Simulation summary

We ran HSE on a nickel atom occupying a palladium lattice site (site 1 of 5) in Ag1 Cr1 Pd14 (space group P4/mmm, No. 123) (1/28 substitution) and found that its density of states within about 0.4 eV of the Fermi level is 0.584 states/eV per atom, its spin polarisation near the Fermi level is 51.39 % and its largest spin moment on one atom is 3.635 μB.

We ran DFT-LDA on Co1 Ni4 Pd1 (space group C2/m, No. 12) and found that its density of states within about 0.4 eV of the Fermi level is 1.418 states/eV per atom, its spin polarisation near the Fermi level is -64.10 % and its largest spin moment on one atom is 1.740 μB.

We ran GGA-PBEsol on Nb substituting for Ta in Ta2Pt (space group I4/mcm) (1 in 16) and found that its density of states within about 0.4 eV of the Fermi level is 0.759 states/eV per atom.

When Nb2 Ni1 S4 Se2 (space group C2/m, No. 12) is calculated with rMS-RPBEl, the density of states within about 0.4 eV of the Fermi level is 0.170 states/eV per atom.

We ran r²SCAN on Mn1 Te6 Ti2 (space group P3̄m1, No. 164) and found that its density of states within about 0.4 eV of the Fermi level is 0.452 states/eV per atom, its spin polarisation near the Fermi level is 29.52 % and its largest spin moment on one atom is 3.604 μB.

When a neutral La-on-Ca antisite in CaLa4Te5 (space group I4/mmm) (50-atom cell) is calculated with GGA-PBEsol, the density of states within about 0.4 eV of the Fermi level is 0.618 states/eV per atom.

We ran r²SCAN+SOC on Ti3WGeSi7 (space group P2) and found that its density of states within about 0.4 eV of the Fermi level is 0.290 states/eV per atom.

When a mercury atom occupying a zinc lattice site (site 1 of 3) in Sr1 Zn11 (space group I4₁/amd, No. 141) (1/22 substitution) is calculated with HSE03, the density of states within about 0.4 eV of the Fermi level is 0.186 states/eV per atom.